{"compound": "orthorhombic AsBrCl4Mg4", "space_group": "#38", "method": "DFT (PBEsol)", "G_VRH [GPa]": 9.95, "aggregate Young's modulus Y (VRH) [GPa]": 27.06, "Γ-point frequency of the computational cell's topmost phonon branch [cm-1]": 315.2, "alloy formation enthalpy from the P-62m parent compounds Mg4AsCl5 and Mg4AsBr5 [meV per atom]": 0.818, "Poisson's ratio (Voigt–Reuss–Hill average)": 0.360, "speed of sound (longitudinal, polycrystalline) [km/s]": 4.195}
{"compound": "InCuGa2O4", "space_group": "P-6m2", "system": "neutral Cu-on-Ga antisite, 32-atom cell", "method": "DFT (PBEsol)", "remark": "doubtful: the moment doesn't fit the electron count, so bands are partly filled on this k-mesh", "M_tot per cell [Bohr magnetons]": 1.625, "maximum local spin moment [Bohr magnetons]": 0.744}
{"compound": "(0 1 0)-oriented orthorhombic GeSiZr surface", "space_group": "#43", "system": "film thickness 4.6 Å", "method": "optB88-vdW", "average DOS within approximately ±0.2 eV of the Fermi level [states/eV per atom]": 0.733}
{"compound": "trigonal Ga3InSe3Te", "space_group": "#156", "system": "phosphorus dopant on a selenium site (site 2 of 3), substitution level 1/12", "method": "vdW-DF-cx", "remark": "doubtful: it includes the strain energy of another functional's geometry", "ΔE_sub [eV]": 1.8}
{"compound": "ZrZn", "space_group": "Pmma", "method": "DFT (PBEsol)", "calculated band gap E_g [eV]": 0.0}
{"compound": "monoclinic BiSb3Se3Te3", "space_group": "#8", "system": "ultrathin sheet, 2 layers thick", "method": "HSE06 hybrid DFT", "remark": "doubtful: the step to a band edge, which was taken from another method's bands, may not hold here", "calculated band gap E_g [eV]": 0.2}
{"compound": "orthorhombic Si4TiZr", "space_group": "#38", "system": "germanium dopant on a silicon site (site 4 of 4), substitution level 1/20", "method": "r2SCAN meta-GGA", "cell parameter a [angstrom]": 3.615, "b-axis lattice constant [angstrom]": 3.613, "c-axis length [angstrom]": 14.30, "average of the 10 shortest interatomic distances from the doping site [angstrom]": 2.776, "change in average atomic volume [%]": 0.548}
{"compound": "(11-20)-oriented trigonal S3SeZn4 surface", "space_group": "#156", "system": "film thickness 7.7 Å", "method": "revPBE", "ionisation energy [eV]": 6.0}
{"compound": "chalcopyrite AgAlS2", "space_group": "#122", "method": "DFT (PBE)", "calculated largest energy gap near the Fermi level [eV]": 1.881, "calculated gap between the highest occupied and lowest unoccupied levels [eV]": 1.881, "observed": "band gap = 3.13 eV (chalcopyrite)"}
{"compound": "Ti5Te2Se2", "space_group": "C2/m", "method": "DFT (PBEsol)", "E_form [eV/atom]": -1.0}
{"compound": "trigonal GeSi", "space_group": "#156", "system": "aluminum dopant on a silicon site, substitution level 1/18", "method": "DFT (PBEsol)", "remark": "doubtful: it includes the strain energy of another functional's geometry", "ΔE_sub [eV]": 0.4}
{"compound": "(10-10)-oriented hexagonal IrMn3 surface", "space_group": "#194", "system": "film thickness 8.9 Å", "method": "MACE-MPA-0 (machine-learned potential)", "specific surface energy [J/m2]": 2.6}